r2SCAN ΔSCF on r2SCAN+rVV10 geometries run on bare (100)-oriented germanium surface with asymmetric dimers in a primitive (2×2) pattern, Zr atom (in C9H17N2Zr; bonded to 2 N and 5 C, and to Ge of the surface) of the adsorbed product of the step ZrCp(NMe2)3 → Zr(C5H5)(NMe2)2* + NMe2*, coverage 0.78 per nm² (remark: not checked against measurements; the product may have lower forms; less sure for a transition metal in a compound) finished: initial-state part of the Zr 3d5/2 shift (relative to Zr bonded to 3 N and 5 C in gaseous ZrCp(NMe2)3) = 2.15 eV
RPBE//r2SCAN+rVV10 run on bare GaAs (001) slab with a c(4×4)β surface reconstruction, reaction Bi(CH3)3(g) → Bi(CH3)2* + CH3* (dissociative adsorption) at the two atoms of one dimer (bare As and bare As), the dimer is the middle one of its block, 1.28 nm² cell (remark: r2SCAN+rVV10 missed its lab check on barriers) finished: energy barrier measured from the adsorbed state = 2.11 eV, ΔE‡ measured from the infinitely separated reactants = 2.28 eV, reverse activation barrier Ea(rev) = 2.09 eV, overall reaction barrier, maximum energy rise from any state to a subsequent state = 2.28 eV
PBEsol on rescaled r2SCAN geometries run on Pt2Si (diplatinum silicide) (I4/mmm), free-standing 0.2 nm thick (112) film, 1 atomic layer, 300 K, current along [11-1] (remark: not checked against measurements) finished: ballistic conductance per unit width for a Fermi level shift of -0.2 eV = 2.55 G₀/nm, ballistic conductance per unit width for a Fermi level shift of -0.1 eV = 2.64 G₀/nm, ballistic conductance per unit width for a Fermi level shift of +0.1 eV = 2.96 G₀/nm, ballistic conductance per unit width for a Fermi level shift of +0.2 eV = 3.22 G₀/nm
HSE06 at r2SCAN's lattice run on α-aluminum oxide (R-3c), C-Ga pair (C_Al–Ga_Al), charge +3, C1 symmetry, local vibrational mode: the 3rd highest of 3, mostly of atoms other than the defect's C (remark: its lab check passed, but had no case like this) finished: harmonic frequency = 1079 cm^-1
transition-state theory on PBEsol with r2SCAN+rVV10's prefactor run on a single Mg adatom at a close-packed step of Ir(100) (remark: the same calculation in r2SCAN+rVV10 missed its lab check on barriers) finished: hop frequency per pathway for crossing the descending step at 25 °C = 0.00013 s⁻¹, hop frequency per pathway for crossing the descending step at 100 °C = 0.29 s⁻¹, hop frequency per pathway for crossing the descending step at 250 °C = 1900 s⁻¹, hop frequency per pathway for crossing the descending step at 400 °C = 240000 s⁻¹
HSE06 on r2SCAN geometries run on amorphous indium gallium zinc oxide with an atomic ratio of In:Ga:Zn = 1:2:1, In atom (bonded to 6 O at 2.10 to 2.35 Å), defect-free, quenched sample 5 (remark: such values missed their lab check, which had only other elements; a learned potential made the glass) finished: ¹¹⁵In C_Q = -210 MHz
ωB97M-V/C-PCM//B3LYP-D4 run on oxidation of the Ge–H bond of GeH3-H in aqueous H2O2/HCl solution, 3 further explicit waters, etchant at 1 mol/L, its parts already together, one-step oxidation (remark: this method missed its lab check) finished: Gibbs free energy of the reactant complex relative to the separated reactants at 25 °C = 33.4 kJ/mol, Gibbs free energy of the product complex relative to the separated reactants at 25 °C = -356.9 kJ/mol
r2SCAN meta-GGA run on O interstitial in amorphous In-Ga-Zn-O (In:Ga:Zn = 3:2:1), at a site where it rests at charge 0 as a peroxide ion, with O bonded to In at 2.13 Å, In at 2.27 Å, and O bonded to In at 2.23 Å, In at 2.25 Å, In at 2.34 Å (remark: a learned potential made the glass; not checked against measurements, and a related check on crystals missed; one site in one model) finished: E(0/2-) - E_VBM = 0.47 eV
transition-state theory on rev-vdW-DF2//r2SCAN+rVV10 run on hydrogen-terminated 4H-SiC(000-1) with one C-H bond per top-layer C atom, etch step (*Si)3CH + NF2(g) → (*Si)3C• + NHF2(g) (NF2• taking H), 0.98 nm² cell (remark: r2SCAN+rVV10 missed its lab check on barriers; on the hexagonally stacked one of this polytype's two terraces; semilocal DFT tends to lower or remove radicals' barriers; the products lie above the transition state) finished: log base 10 of the number of barrier crossings per second per open site from the gas at 25 °C and 1 Torr = -6.1, log base 10 of the number of barrier crossings per second per open site from the gas at 250 °C and 1 Torr = -2.4, log base 10 of the number of barrier crossings per second per open site from the gas at 600 °C and 1 Torr = -0.1, log10 k (k in s⁻¹, reaction from the adsorbed state, 25 °C) = 1.0, log10 k (k in s⁻¹, reaction from the adsorbed state, 250 °C) = 5.5
HSE06 on r2SCAN geometries run on amorphous In-Zn oxide (In:Zn = 2:1), O atom (bonded to 3 In and 1 Zn; 3.16 Å from the defect) at an O vacancy (charge +2; the missing O was bonded to 3 In and 1 Zn; nearest metals In at 2.3 Å, In at 2.5 Å, In at 2.6 Å, In at 2.8 Å and Zn at 2.9 Å) (remark: such values missed their lab check; a learned potential made the glass; includes a lasting rearrangement of the glass) finished: ¹⁷O quadrupolar coupling constant C_Q = 2.05 MHz
TASK run on interstitial carbon near the 4H-SiC(0001)/Al2O3 interface, 1.0 Å into the amorphous Al2O3 from interface 1, the Si face, (0001), of 4H-SiC against Al2O3, bonded to 1 O + 1 Si at charge +2, bonded to 1 Al + 1 H + 1 O + 1 Si at charge -2 (remark: one site in one model; includes a wider rearrangement of the stack; the defect moves or rebonds away from this site; the same calculation in HSE06 missed its lab check) finished: effective Hubbard correlation energy U of the defect at charge 0 = 0.33 eV
r2SCAN ΔSCF on r2SCAN+rVV10 geometries run on adsorbate-free Ta (110) facet, surface Ta atom (bonded to 10 Ta, and to C of the adsorbate; level with the adsorbate-free surface's top heavy atom) beside the adsorbed product of the step AlMe2* → AlMe* + Me* (earlier: AlMe3 monomer dissociates at its bond to Me), coverage 0.81 per nm² (remark: its lab check passed, but had no case like this; the product may have lower forms) finished: EB(Ta 4f7/2) (EF = 0, calibrated to one experimental line) = 21.93 eV, ΔEB(Ta 4f7/2) relative to the substrate line = 0.36 eV, Ta 4f7/2 core-level shift excluding final-state screening, relative to the same line of the substrate = 0.46 eV, final-state contribution to the Ta 4f7/2 core-level shift relative to the substrate peak = -0.10 eV